ZrSiC2 [P63mc] by PBEsol => calculated minimum vertical band gap 0.836 eV